Simulation summary

formula  symmetry  case  method  remark  result
Hg2Mn2SeTe3  P3m1, trigonal  -  DFT (PBEsol)  -  formation enthalpy -0.01 eV per atom
Bi4La2O9  C2, monoclinic  -  r2SCAN meta-GGA  -  formation enthalpy -2.13 eV per atom
La3AsOS2  C2/m  -  HSE06 hybrid DFT  -  calculated band-gap energy 0.90 eV
HfZrSe6  Pm  on the lattice of HfZrS6  r²SCAN+D3(BJ)  -  reflectance R at λ = 589 nm 35.59 %; n(589 nm) 2.564; imaginary part of the refractive index at 589 nm 1.794; n(193 nm) 1.866; imaginary part of the refractive index at 193 nm 2.319
Sn2Cr  Fddd, orthorhombic  -  DFT-LDA  doubtful: it includes the strain energy of another functional's geometry  formation enthalpy 0.09 eV per atom
CuIrMg2O6  R3, rhombohedral  -  SCAN  doubtful: it includes the strain energy of another functional's geometry  formation enthalpy -1.64 eV per atom
RhK2CsO2  I4/mmm, tetragonal  -  r2SCAN meta-GGA  -  magnetic moment 0.33 Bohr magnetons per atom
Al5Cu3NiRh  P4mm, tetragonal  -  MACE-MPA-0 (machine-learned potential)  -  elastic stiffness constant C44 88.87 GPa; Poisson's ratio νH in the Hill approximation 0.339; aggregate compressional wave velocity VP 5.861 km/s; polycrystalline transverse sound velocity 2.896 km/s; Debye temperature (elastic) 412.3 K
Co3Se2  Cmcm, orthorhombic  -  PET-OMat-S (machine-learned potential)  -  bulk modulus 128 GPa
niggliite (SnPt)  -  -  r2SCAN meta-GGA  -  elastic stiffness constant C13 93.36 GPa; elastic stiffness constant C33 301.7 GPa; elastic stiffness constant C44 63.36 GPa; Poisson's ratio νH in the Hill approximation 0.350; aggregate compressional wave velocity VP 4.052 km/s; polycrystalline transverse sound velocity 1.947 km/s
Cd3Ti5  Cmmm, orthorhombic  -  DFT (PBEsol)  -  mean atomic volume 17.5 Å^3/atom
GaCu2AuSc4  R-3m, rhombohedral  -  r2SCAN meta-GGA  -  density of states N(E) averaged over approximately EF ± 0.2 eV 0.656 states/eV per atom; Hill-averaged shear modulus GH 44.48 GPa; polycrystalline Young's modulus (Hill) 116.0 GPa; elastic stiffness constant C11 169.0 GPa; elastic stiffness constant C12 68.98 GPa; elastic stiffness constant C13 58.02 GPa